Simulation summary

Si: the Si(001) surface with 2 O and 4 H added, and 2 Si removed, structure 1caa3c
functional: r2SCAN
energy relative to the initial configuration: -6.55 eV